- NaIn₂GaI₄ [#10], +1.5% axial strain along [001] at fixed cross-section: r2SCAN energy relative to the unstrained structure 0.713 meV/atom, tension-positive uniaxial stress 0.388 GPa
- MgZnSeS [#1], -2.4% isotropic strain within the (001) plane: PET-MAD-S 1.6 (machine-learned potential) energy relative to the unstrained structure 7.616 meV/atom, direction-averaged in-plane stress σip (positive for tension) -2.241 GPa
- HfZrO₄ [#115], +1.5% shear deformation between [001] and [110]: PET-OMAD-S (machine-learned potential) energy relative to the unstrained structure 0.308 meV/atom, shear stress component 0.552 GPa
- HgTe [#154], +1% isotropic strain within the (112̄0) plane: PET-OMAD-S (machine-learned potential) energy relative to the unstrained structure 0.892 meV/atom, direction-averaged in-plane stress σip (positive for tension) 0.498 GPa
- CaYSeS [#160], +3.6% shear deformation between [0001] and [11̄00]: MACE-MPA-0 (machine-learned potential) energy relative to the unstrained structure 5.549 meV/atom, shear stress component 2.125 GPa
- Ga₂Al₃P₄As [#44], -1.2% isotropic strain within the (010) plane: PBEsol energy relative to the unstrained structure 3.262 meV/atom, direction-averaged in-plane stress σip (positive for tension) -2.113 GPa
- ZnIn₂TiO₆ [#146], [0001] axis strained uniaxially by -3%: SevenNet-l3i5 (machine-learned potential) energy relative to the unstrained structure 1.416 meV/atom, tension-positive uniaxial stress -1.024 GPa
- wurtzite BeO [P63mc], +3.6% uniaxial strain along [1-100], other dimensions held: r2SCAN energy relative to the unstrained structure 11.44 meV/atom, tension-positive uniaxial stress 15.03 GPa
- L12 Ni₃Fe, +2.4% isotropic strain within the (001) plane: MACE-MPA-0 (machine-learned potential) energy relative to the unstrained structure 10.34 meV/atom, direction-averaged in-plane stress σip (positive for tension) 5.789 GPa
- Bi₂S₃ [#167], [0001] axis strained uniaxially by +0.8%: r2SCAN energy relative to the unstrained structure 0.151 meV/atom, tension-positive uniaxial stress 0.215 GPa
- CdZn₃Se₄ [#115], +0.75% isotropic strain within the (110) plane: MS-PBEl energy relative to the unstrained structure 1.119 meV/atom, direction-averaged in-plane stress σip (positive for tension) 0.698 GPa
- alpha-GeTe [R3m], -1% uniaxial strain along [1-100]: WC energy relative to the unstrained structure 0.647 meV/atom, tension-positive uniaxial stress -0.785 GPa